DFT results

[LDA (VWN)] trigonal ordered Sc0.5In0.5N (P3m1, #156) (remark: doubtful): hole effective mass (harmonic mean over directions) = 0.617 m_e
[DFT-LDA] Al8AsPSb6 (Amm2), +5.4% shear strain between [001] and [100] (remark: doubtful): hole effective mass (harmonic mean over directions) = 0.186 m_e
[r²SCAN] trigonal In3Al3PAs5 (P3m1, #156), +3% biaxial strain in the (0001) plane: hole effective mass (harmonic mean over directions) = 0.185 m_e
[GGA-PBEsol] rhombohedral MnO (R-3m, #166), -1% biaxial strain in the (0001) plane: hole effective mass (harmonic mean over directions) = 0.698 m_e, largest atomic spin magnetic moment = 4.260 μB, energy relative to the unstrained structure = 1.904 meV atom⁻¹, average in-plane normal stress (+ tensile, − compressive) = -2.756 GPa; vs lab value: unstrained MnO (NaCl type, rhombohedrally distorted, R-3m): ordered moment 4.7 μB (for Mn)
[GGA-PBEsol] monoclinic La3Al3N2O6 (Cm, #8), +3% uniaxial strain along [010], other dimensions held: hole effective mass (harmonic mean over directions) = 3.704 m_e, energy relative to the unstrained structure = 8.165 meV atom⁻¹, uniaxial stress (+ tensile, − compressive) = 5.964 GPa
[GGA-PBEsol] monoclinic Mg4HfSnO8 (P2/m, #10) (remark: doubtful): hole effective mass (harmonic mean over directions) = 1.412 m_e
[GGA-PBEsol] trigonal AgAuI2 (P3m1, #156): hole effective mass (harmonic mean over directions) = 0.188 m_e
[r²SCAN] GeSi3 (P3m1), +1.5% biaxial strain in the (0001) plane: hole effective mass (harmonic mean over directions) = 0.203 m_e, energy relative to the unstrained structure = 6.424 meV atom⁻¹, average in-plane normal stress (+ tensile, − compressive) = 3.296 GPa
[GGA-PBEsol] rhombohedral ordered InAl0.5Ga0.5O3 (R3, #146): hole effective mass (harmonic mean over directions) = 1.677 m_e
[PBE+D3(BJ)] orthorhombic ScAl2B3N6 (Amm2, #38) (remark: doubtful): hole effective mass (harmonic mean over directions) = 0.937 m_e
[GGA-PBEsol] trigonal ordered SnTe0.25S0.75Se (P3m1, #156): hole effective mass (harmonic mean over directions) = 0.582 m_e
[revPBE+D3(BJ)] CsRbGe2Cl6 (Pm), +1.6% uniaxial strain along [100], other dimensions held (remark: doubtful): hole effective mass (harmonic mean over directions) = 2.401 m_e
[GGA-PBE] orthorhombic ordered Sn0.25Si0.75O2 (Cmmm, #65): hole effective mass (harmonic mean over directions) = 1.406 m_e
[rev-vdW-DF2] monoclinic ordered HfS0.25Se1.75 (Cm, #8): hole effective mass (harmonic mean over directions) = 0.290 m_e
[WC] ordered GaSe0.5S0.5, sheet: hole effective mass (harmonic mean over directions) = 2.852 m_e
[r2SCAN+D3(BJ)] monoclinic ordered Hf0.75Zr0.25S1.25Se0.75 (Cm, #8), +0.5% biaxial strain in the (100) plane: hole effective mass (harmonic mean over directions) = 0.309 m_e, energy relative to the unstrained structure = 0.571 meV atom⁻¹, average in-plane normal stress (+ tensile, − compressive) = 0.783 GPa